orthorhombic Ti2MoB2 (space group Cmmm)
functional: linear response in PBEsol
λ: 0.42

hexagonal ScBeB (space group P-6m2)
functional: linear response in PBEsol
λ: 0.72

tetragonal Ba2Cd (space group I4/mmm)
functional: linear response in PBEsol
λ: 0.44

Nb4C3H (space group Pm-3m)
functional: linear response in PBEsol
λ: 0.59

trigonal Ag5GaO2 (space group P-3m1)
functional: linear response in PBEsol
λ: 0.14

tetragonal CaLaSi4 (space group I-4m2)
functional: linear response in PBEsol
λ: 0.46

hexagonal SrGa2 (space group P6/mmm)
functional: linear response in PBEsol
λ: 0.39

LiMgPtSb (space group F-43m)
functional: linear response in PBEsol
λ: 0.20

hexagonal Nb3Re3Si2B (space group P-62m)
functional: linear response in PBEsol
λ: 0.69

Ti3WC4 (space group R-3m)
functional: linear response in PBEsol
λ: 0.61

rhombohedral Zr2Nb3Mo (space group R-3m)
functional: linear response in PBEsol
λ: 0.84

tetragonal ScRhPdPb (space group I-4m2)
functional: linear response in PBEsol
λ: 0.36

CeRh6Si4 (space group P-6m2)
functional: linear response in PBEsol
λ: 0.15

TiPtZn2 (space group F-43m)
functional: linear response in r²SCAN
λ: 0.44

tetragonal LuAu3 (space group I4/mmm)
functional: linear response in PBEsol
λ: 0.34

AuCu3-type YbTl3
functional: linear response in PBEsol
λ: 0.45